Computed values

inward diffusion of H at the Rh(111) surface, the most weakly bound atom of an adsorbed layer of 14.2 H atoms/nm² (8 per cell), with the others left on the surface, from its most stable site up to 2.15 Å deep to that 2.15 to 4.3 Å deep by r²SCAN+rVV10 on rescaled rev-vdW-DF2 geometries (remark: not checked against measurements; the slab may have a lower magnetic state) -> overall barrier height excluding zero-point energy 0.50 eV
hydroxylated (101) surface of α-cristobalite SiO2 with 4.9 single silanol groups nm⁻², etch step (*O)3Si(OH) + H2O(g) + H2O(g) → (*O)2Si(OH)2 + *OH + H2O(g) (H2O breaking the Si-O back bond, with a second H2O as the proton's relay), 1.63 nm² supercell by ωB97M-V//r²SCAN+rVV10 with a CCSD(T) cluster correction (remark: r2SCAN+rVV10 missed its lab check on barriers; a better way to the gas may need less; a higher saddle may lie on the way) -> overall activation energy with desorption included, taken as the largest climb from any state to a later one 1.88 eV
chlorinated monoclinic HfO2(-111), with 9.2 Cl per nm², ligand transfer Cl* + HCOOH → HCOO* + HCl, which hands HCOO to a top Hf atom (originally bonded to 4 O and 3 Cl), 1.31 nm² cell by ωB97M-V//r²SCAN+rVV10 (remark: r2SCAN+rVV10 missed its lab check on barriers; a lower path may exist; includes a rearrangement after desorption; includes the strain of a crowded layer) -> overall activation energy with desorption included, taken as the largest climb from any state to a later one 1.39 eV